crystal & case & method & remark & binding energy (positive if bound) relative to 2 separate atoms of interstitial H 4.1 Å into the amorphous Al2O3 (Fermi level at the CBM of amorphous InGa3Zn2O8) [eV] \\
\hline
V_O with 2 added H near the a-Al$_2$O$_3$/a-InGa$_3$Zn$_2$O$_8$ interface & 5.2 Å into the a-Al$_2$O$_3$ from interface 1 & HSE06 & one site in one model; a lower structure may be missing; not checked against measurements & 1.00 \\